First-principles data

When Nd4CS2 [Cmmm] is calculated with r2SCAN+rVV10, the heat of formation is -1.47 eV atom⁻¹.
When BeFe2O4 [Pnma] is calculated with Boltzmann equation in r2SCAN+U (remark: without scattering by spins), the κ_lat anisotropy ratio (max/min) at 300 K from BTE calculations using r2SCAN with a Hubbard U correction is 1.55, the lattice thermal conductivity along the least conductive direction at 300 K (BTE, r2SCAN+U) is 8.14 W/(m·K) and the r2SCAN+U BTE lattice thermal conductivity κ_lat at 300 K, averaged over x, y and z is 10.71 W/(m·K).
We ran DFT-HSE06 on Cu2SiTe3 [Cc] and found that its computed smallest direct gap is 1.06 eV, its mass per unit volume is 5.66 g/cm³ and its energy above the convex hull of competing phases is -5 meV per atom. Experimentally, Cu2SiTe3 (cubic) has a density of 5.47 g/cm³ (possibly tetragonal).
We ran DFT-r2SCAN on GdIrGa5 [P4/mmm] and found that its total magnetic moment per atom is 0.00 μB/atom.
When Mg3TeO6 [R-3] is calculated with DFT-HSE06 (remark: with a line 83% as strong at 688 cm⁻¹), the frequency ω of the mode with the highest IR intensity at the HSE06 level is 432 cm⁻¹.
When Hg3BeS4 [I-42m] is calculated with DFT-HSE06, the total magnetic moment per atom is 0.00 μB/atom.
When CaPd4Si3 [P4/mmm] is calculated with r2SCAN, from the Fermi surface, the average plasma frequency is 4.94 eV.
When AgFeV2O7 [P-1] is calculated with Boltzmann equation in r2SCAN+U, the wave-like tunneling fraction of the lattice thermal conductivity at 300 K from the Boltzmann transport equation with r2SCAN+U is 36.52 % and the average phonon linewidth-to-frequency ratio at 300 K from the Boltzmann transport equation with r2SCAN+U is 4.44 %.
When Heusler ScNi2Sn [Fm-3m] is calculated with r2SCAN+rVV10, for the best-conducting or the mean polarisation (remark: above a zero of ε1 at 1.00 eV that is too damped to count), the lowest plasmon energy (best-conducting or mean polarization) is 14.62 eV.
We ran r2SCAN+rVV10 on HgCd4Te5 [R3m] and found that its heat of formation is -0.44 eV atom⁻¹.
When K2GeTe4 [P21/c] (gap: HSE06, wavelength: 589, thickness: 500) is calculated with r2SCAN with independent particles and HSE06's gap, the polarization-dependent absorption edge shift is 0.06 eV, the absorption coefficient at 589 nm is 4.06 per μm, the maximum theoretical power conversion efficiency (PCE) of a solar absorber layer 500 nm thick is 21.2 % and the electronic contribution to the relative permittivity at the independent-particle level is 6.20.
We ran Boltzmann equation in r2SCAN+rVV10 on PbAu2F8 [P-1] and found that its relative coherence contribution to the lattice thermal conductivity at 300 K (BTE, r2SCAN) is 11.66 %, its κ_L,max/κ_L,min at 300 K (r2SCAN, BTE) is 3.20, its smallest principal value of the lattice thermal conductivity tensor at 300 K from the Boltzmann transport equation with r²SCAN is 1.09 W/(m·K), its mean relative phonon linewidth at 300 K (BTE, r2SCAN) is 4.22 % and its r²SCAN+rVV10 κ_l,avg at T = 300 K is 2.15 W/(m·K).
We ran r2SCAN, with independent particles on IrAl3 [P6_3/mmc] and found that its imaginary part of the film's refractive index at 193 nm is 2.96, its Re(ñ) of the film at 193 nm is 2.34 and its thickness needed to block 193 nm light to OD 3 is 35 nm.
When SrCu4Sn2 [I4/mcm] is calculated with the bands' velocities (r2SCAN, with PBEsol's spin-orbit correction), the plasma frequency ω_p (r²SCAN, with any spin-orbit correction) is 4.75 eV.
We ran DFT-r2SCAN on the (100) surface of Ag5Al3 [Amm2] and found that its surface energy is 0.92 J/m2.
When MgCd7Te8 [F-43m] is calculated with r2SCAN+rVV10, the rigidity modulus is 13 GPa and the elastic modulus is 37 GPa.
We ran DFT-r2SCAN on Sc3MgNi4 [R-3m] and found that its K_0 is 111 GPa.
When Zn3BeS4 [R3m] is calculated with DFT-r2SCAN, the heat of formation is -1.01 eV atom⁻¹.
We ran phonons alone in r2SCAN, at 300 K on AgCd5 [Cm] and found that its r2SCAN electron mean free path at 300 K is 23.3 nm.
When infinite-layer CaCuO2 is calculated with Boltzmann equation in r2SCAN+U, the wave-like tunneling fraction of the lattice thermal conductivity at 300 K from the Boltzmann transport equation with r2SCAN+U is 4.09 % and the average phonon linewidth-to-frequency ratio at 300 K from the Boltzmann transport equation with r2SCAN+U is 3.11 %.
When LuNbN2 [Pnma] is calculated with DFT-r2SCAN, the r2SCAN BTE mean free path Λ_50 at 50% thermal conductivity accumulation at 300 K is 42.2 nm and the r2SCAN four-phonon scattering fraction for heat-carrying modes at 300 K is 2.96 %.
When a (105)-oriented Fe5Ni2 surface [I4/mmm] is calculated with DFT-r2SCAN, the surface energy is 2.42 J/m2.
We ran DFT-r2SCAN on the (112) surface of NaAuF4 [I4/mcm] and found that its surface energy is 0.30 J/m2.
When ZnIrF6 [R-3] is calculated with DFT-r2SCAN, the mass per unit volume is 6.21 g/cm³, the energy above the convex hull of competing phases is -54 meV per atom and the E_coh is 3.75 eV atom⁻¹.
When Sc5Al2O2 [Imma] is calculated with anisotropic Eliashberg theory in r2SCAN, the r2SCAN superconducting critical temperature from the anisotropic Eliashberg equations with any spin–orbit coupling (SOC) correction applied is 0.0 K.
When ScNbNi2Sn2 [R3m] is calculated with DFT-HSE06, the minimum vertical separation between the two lowest conduction bands near the CBM (HSE06, up to 5 eV) is 0.97 eV.
When CoIn4 [P4/mmm] is calculated with r2SCAN+rVV10, the mass per unit volume is 7.62 g/cm³, the energy above the convex hull of competing phases is 79 meV per atom, the E_coh is 3.05 eV atom⁻¹ and the density of states at the Fermi energy is 0.56 per eV per atom.
When a (105)-oriented LaCoNiAs2 surface [I-4m2] is calculated with DFT-r2SCAN, the surface energy is 0.94 J/m2.
When Mg3Ge9B36C [R3m] is calculated with DFT-PBEsol, the K_0 is 154 GPa.
When Bi(N3)3 [P-1] is calculated with r2SCAN+rVV10, the average volume per atom is 13.4 Å3/atom.
When Sr4V4O11 [Cmmm] is calculated with DFT-r2SCAN, the heat of formation is -2.95 eV atom⁻¹.
We ran DFT-r2SCAN on the (31-2) surface of Fe8Co2Si [C2/m] and found that its work function Φ is 4.85 eV.